DFT results

Formula  Symmetry  Case  Theory  Remark  Result
InMn2GaO6  R3  Si substituting for Ga, 1 in 4  r²SCAN+rVV10  -  total magnetization of the cell 33 μB; max. atomic spin moment ms 4.210 μB
defect chalcopyrite zinc selenogallate  I-4  bismuth dopant on a zinc site (Bi_Zn), 1 out of 5  BEEF-vdW  -  total magnetization of the cell 0.925 μB; max. atomic spin moment ms 0.225 μB
Ru3Ba4O10  Cmce  iron dopant on a ruthenium site (Fe_Ru) (site 1 of 2), 1 out of 6  GGA-PBEsol  doubtful: the cells may be in different spin or electronic states, so their differences needn't come from the stated change  total magnetization of the cell 1.996 μB
Zn2Cd4S3Te3  P3m1  indium dopant on a cadmium site (In_Cd) (site 2 of 4), 1 out of 12  r²SCAN  doubtful: the moment doesn't fit the electron count, so bands are partly filled on this k-mesh  total magnetization of the cell 0.780 μB; max. atomic spin moment ms 0.198 μB
MnSr2Ge2OS6  P-421m  phosphorus dopant on an oxygen site (P_O), 1 out of 4  GGA-PBEsol  not the ground state  total magnetization of the cell 19 μB; max. atomic spin moment ms 3.962 μB
Y2Be2SiO7  P-421m  neutral beryllium-on-silicon antisite defect (Be_Si), 48-atom simulation cell  GGA-PBEsol  -  total magnetization of the cell 2 μB; max. atomic spin moment ms 0.215 μB
K2H6CoP2O8  C2/m  neutral H vacancy (next to 1 O), 38-atom cell  BLYP  -  total magnetization of the cell 7 μB; max. atomic spin moment ms 2.847 μB
ordered Sb2S0.5Te2.5  -  arsenic dopant on a tellurium site (As_Te) (site 3 of 3) in a sheet, 1 out of 10  GGA-PBEsol  doubtful  total magnetization of the cell 0.299 μB; max. atomic spin moment ms 0.056 μB